Computed values

| Compound | Symmetry | System | Method | Remark | Result |
|---|---|---|---|---|---|
| zinc-blende SiGe | - | V_Si–Sn_Ge complex, an ordered alloy, charge -1, spin 1/2, about Cs symmetry, nucleus: Si with 4 Ge at 2.40 to 2.46 Å, 4.54 Å from the atom with the most spin | DD-PBE0 on HSE06 geometries | sensitive to the k-mesh | Voronoi spin population of the atom -0.005 electrons |
| orthorhombic (oIII, Pca2_1) HfO2 with 3.12% of its oxygen sites left vacant without charge compensation | - | (001) film at -2% biaxial strain, Hf32O62 cell, lowest unconstrained path found for polarization reversal in 32 formula units | GGA-PBEsol | not checked against measurements; a path that begins at a vacancy wasn't tried | ferroelectric switching energy barrier 32.3 meV per formula unit |
| clean (001) surface of monoclinic ZrO2 | - | ordered monolayer of the sulfonic acid C10H5F17O3S (R-SO3H → RSO3* + H*, R = 1H,1H,2H,2H-perfluorodecyl, H* on a surface anion), surface density 3.73 molecules per nm², 1 in each cell | optB88-vdW on rev-vdW-DF2 geometries | this kind of calculation missed its lab check; such changes were mostly too negative; the surface may rebuild to a lower form | coating-induced vacuum level shift without band bending 0.78 eV |
| an N vacancy near the interface of Al2SiO5 on GaN(0001) | - | 4.1 Å into the GaN from interface 1, the Ga face, (0001), of GaN against Al2SiO5, total charge +1, reaction: the N vacancy + H2 → 2 H on its cations | HISS | one path at one site in one model; the H2 is bound to the site; not checked against measurements | EFS − EIS -2.00 eV |
| wurtzite GaN | P63mc | Fe on Ga's site next to In on Ga's site, net spin 4 μB at charge +1 and 5 μB at charge 0 | r²SCAN | from an extrapolated curve; such values missed their lab check | E_rel (q = +1, from the q = 0 geometry) 0.29 eV; electron–phonon coupling strength (Huang–Rhys factor) in charge state +1, from the geometry of charge state 0 5.6 |
| reaction Hf(NH2)Cp2* → Hf(NH2)(Cp)* + (Cp)* on Hf/N-terminated HfN(100) | - | - | rev-vdW-DF2 | this method puts whole depositions too far uphill | reaction energy for separately adsorbed reactants and products -0.45 eV |
| HfZrO4 | P-1 | point defect Mn_Hf, ordered alloy | HSE | - | minimum Mn–O interatomic distance in charge state +3 1.80 Å; Δr(Mn) from the lattice site, q = +3 0.43 Å; minimum Mn–O interatomic distance in charge state 0 1.84 Å; Δr(Mn) from the lattice site, q = 0 0.29 Å; minimum Mn–O interatomic distance in charge state -1 1.87 Å; Δr(Mn) from the lattice site, q = -1 0.27 Å |
| bare (0001) face of beta-Si3N4 | - | C atom (bonded to 2 H, N and C; C-N 1.46 Å, C-C 1.53 Å; one of 3 alike) of intact adsorbed Zr(NEtMe)4, surface coverage 0.67 nm⁻² | r2SCAN ΔSCF on r2SCAN+rVV10 geometries | not checked against measurements; the surface is metastable, as it has a lower form; partly dissociated, with a bond stretched by over 18% | C 1s core-level shift (CLS) vs. gas-phase TEMAZ C bonded to 2 H, N and C 0.57 eV; initial-state part of the C 1s shift (relative to C bonded to 2 H, N and C in gaseous Zr(NEtMe)4) 1.56 eV; final-state (screening) part of the C 1s shift (relative to C bonded to 2 H, N and C in gaseous Zr(NEtMe)4) -0.99 eV |
| the reaction Al(CH3)2ClI* + Cu* → Al(CH3)ClI* + Cu(CH3)* on Al/Cu-terminated η2-CuAl(001) (axes b < c < a) | - | - | RPBE//rev-vdW-DF2 | - | E_act vs. separately adsorbed reactants 1.24 eV |
| MgZn3Se4 | P-43m | point defect Fe_Mg, ordered alloy | DD-RSH-CAM | less sure for a partly filled d or f shell; this method missed its lab check | charge-state transition level (+/0) referenced to the VBM 0.83 eV; charge-state transition level (+/0) under the CBM 2.55 eV |
| bare Mo(110) | - | one impact of a neutral 25 eV He atom, incident along the normal, aimed at a point 0.1 Å from the highest Mo atom, on a line that passes 0.10 Å from Mo at the top and 1.47 Å from Mo 2.1 Å below the top, slab at 0 K, depths below the host's highest atom, negative above it | r2SCAN molecular dynamics | one trajectory, not a mean | E_kin of the slab at 11.8 fs 3.53 eV; E_kin of the slab at 13.8 fs 3.47 eV; E_kin of the slab at 15.9 fs 3.38 eV; E_kin of the slab at 57.6 fs 1.47 eV; E_kin of the slab at 99.6 fs 1.22 eV |
| hydroxylated (-111) surface of monoclinic HfO2 with 2.3 terminal and 2.3 bridging OH groups per nm² | - | Hf atom (bonded to 4 O, and to 2 O of the surface) of intact adsorbed Hf(OtBu)4, surface coverage 0.57 nm⁻² | PBEsol ΔSCF on r2SCAN+rVV10 geometries | its lab check passed, but had no case like this; less sure for a transition metal in a compound | Hf 4f7/2 binding energy shift relative to the substrate peak 0.02 eV |
| Nb in hcp Ru at the symmetric tilt grain boundary with boundary plane (11-22) and rotation axis [1-100] | - | substitutional at the most open Ru site, one solute per 0.95 nm² | r²SCAN | this method missed its lab check | segregation energy from substitutional solution in bulk ruthenium (negative when the solute is bound) -0.35 eV |
| the gas-phase dissociative electron attachment e⁻ + TiF4(NCMe) → TiF3(NCMe)⁻ (rearranged) + F | - | NCMe: acetonitrile | ωB97M-V//ωB97X-D3(BJ) | not checked against measurements | thermochemical threshold at 0 K 3.42 eV |
| non-crystalline In–Ga–Zn oxide with [In]:[Ga]:[Zn] = 1:4:1 | - | In atom (bonded to 5 O; 3.60 Å from the defect) at an O vacancy (charge +2; the missing O was bonded to 3 Ga; nearest metals Ga at 1.7 Å, Ga at 2.3 Å, Ga at 2.3 Å, Ga at 3.4 Å and Ga at 3.6 Å) | r²SCAN | such values missed their lab check, which had only other elements; a learned potential made the glass; the sign means little, as η is near 1 | ¹¹⁵In quadrupolar coupling constant C_Q -195 MHz; ηQ 0.93 |
| diamond (C) | - | Mg_C–Ge_C complex, charge +1, spin 1/2, about Cs symmetry, nucleus: Mg with 9 C at 1.83 to 2.12 Å and 1 Ge at 2.25 Å, part of the defect, 1.86 Å from the atom with the most spin | PBEsol on HSE06 geometries | the isotropic part lacks core polarization | ²⁵Mg isotropic hyperfine coupling constant 0.00 MHz; axial component b of the ²⁵Mg hyperfine tensor (A∥ = A_iso + 2b) -2.13 MHz |
| wurtzite ZnO | P6_3mc | H_i–In_Zn complex, total magnetic moment 1 μB for q = +1 and 0 μB for q = 0, metastable configuration at q = 0 | HISS | one charge is never the lowest (negative U); the pair isn't bound at some charges; this method missed its lab check | charge-state transition level (+/0) referenced to the VBM 3.00 eV; charge-state transition level (+/0) under the CBM 0.46 eV |
| polar orthorhombic (Pca21) Hf0.5Zr0.5O2 with Gd on 12.5% of the cation sites and compensating vacancies on 3.12% of the O sites | - | film constrained in plane to the (111) net of the polar phase, biaxially strained by -2%, own lowest-energy orientation, alloy modeled by one Hf14Zr14Gd4O62 SQS | DFT-LDA | not checked against measurements | shortest pseudocubic lattice parameter 5.030 Å; length of the middle pseudocubic axis 5.064 Å; maximum pseudocubic lattice parameter 5.163 Å |
| gallium zinc oxide (amorphous, 1 Ga per 1 Zn) | - | O atom (bonded to 2 Ga and 2 Zn; 2.85 Å from the defect) at an O vacancy holding one H (charge +1; as H on metal; the missing O was bonded to 1 Ga and 2 Zn; nearest metals Ga at 1.7 Å, Zn at 2.0 Å, Zn at 2.2 Å, Zn at 2.9 Å and Zn at 3.8 Å) | HSE06 on r2SCAN geometries | such values missed their lab check; a learned potential made the glass | C_Q (e²qQ/h) of ¹⁷O 3.36 MHz |
| interphase-boundary diffusion of N along coincidence-matched Rh(111)/O-terminated α-quartz SiO2(0001) | - | coincidence-site match of 13:4 surface cells, θ = 13.9°, SiO2 strain -1.5%, -1.5% | r²SCAN | this method missed its lab check; an idealized interface; some host atoms leave their sites in the lowest form | [-101] diffusion activation energy, migration plus any defect formation 1.03 eV; [1-21] diffusion activation energy, migration plus any defect formation 1.03 eV; change in diffusion activation energy from bulk to boundary (direction of lowest activation energy) -0.21 eV; activation energy of the triple product sδD_gb minus that of bulk diffusion (easiest direction) -1.31 eV |
| AlH3(N(CH3)3)* on Al/Ir-terminated IrAl(110) precovered with 2.9 CH2CHCH2 nm⁻² | - | surface cell area 1.02 nm² | RPBE//rev-vdW-DF2 | the same calculation in rev-vdW-DF2 missed its lab check on clean surfaces; a bond is so stretched that an adsorbate may be little more than its pieces | adsorbate binding energy (negative = attractive) -1.51 eV |
| dissociation of adsorbed SiH3N(CH3)2 into adsorbed N(CH3)2 and SiH3 on the Ru/Si-terminated (110) surface of CsCl-structured RuSi bearing 14.4 Si atoms per nm² | - | surface cell area 0.97 nm² | harmonic transition-state theory on RPBE//rev-vdW-DF2 | - | log10 of the reaction probability per gas-surface collision at 300 °C -14.3 |
| dissociation of adsorbed Rh(CH2CHCH2)3 to adsorbed Rh(CH2CHCH2)2 and CH2CHCH2 on the Rh(211) surface with CO preadsorbed at a coverage of 7.3 nm⁻² | - | surface cell area 1.78 nm² | optB88-vdW//rev-vdW-DF2 | the same calculation in rev-vdW-DF2 missed its lab check on clean surfaces' barriers; it binds differently on the clean surface; the clean surface's value is doubtful | ΔEa,app (covered − clean), with gas-phase reference states 1.49 eV |
| non-crystalline La2Si2O7 | - | reaction La-O + CH3OH → La-OCH3 + H-O of one molecule with one La-O bond, one scissile bond of 2.16 Å chosen for a low-energy transition state and product, 6 O around the attacked La, 3 La around the leaving O at 127° and 138° to the scissile bond | rev-vdW-DF2 on r2SCAN+rVV10 geometries | not checked against measurements; a learned potential made the glass; other bonds change too; the search is unsure in glasses with a metal; the starting state may be no true minimum | E(pre-reaction complex) − E(empty glass) − E(free molecule) -0.88 eV |